Nb2V2C3 (R3m), N substituting for C (site 1 of 3), 1 in 12 by DFT-LDA → density of states within about 0.4 eV of the Fermi level 0.589 states/eV per atom
Ga2AlN3 (#20), (110) slab, 12.7 Å film by HSE06 hybrid DFT → electron affinity 5.26 eV
Sr2Cu2CoO2S2 (#139), (100) slab, 7.6 Å film by DFT-LDA (remark: doubtful: it includes the strain energy of another functional's geometry) → surface energy 1.22 J/m2
SrCa2Pd2 (#127) by r2SCAN+SOC (remark: doubtful) → density of states within about 0.2 eV of the Fermi level 0.294 states/eV per atom
ScHfIrRh (F-43m), neutral Rh vacancy, 32-atom cell, from the pure elements by r2SCAN+SOC (remark: doubtful: it includes the strain energy of another functional's geometry) → defect formation energy 1.36 eV
Co4CuGa5 (#123) by r2SCAN meta-GGA → density of states within about 0.2 eV of the Fermi level 0.412 states/eV per atom, spin polarisation near the Fermi level 13.64 %, largest spin moment on one atom 0.702 μB
Cr2WPt (Ama2) by SevenNet-0 (machine-learned potential) → bulk modulus 256 GPa
zinc-blende BeTe, S_Te center, 1 in 27 by MACE-MPA-0 (machine-learned potential) → substitution energy -0.59 eV